- YNbO4 [P2/c]: MACE-MPA-0 (machine-learned potential) elastic Debye temperature θ_D 476.7 K
- CoPt2Ni [Pmmm]: EAM (force field) elastic Debye temperature θ_D 275.9 K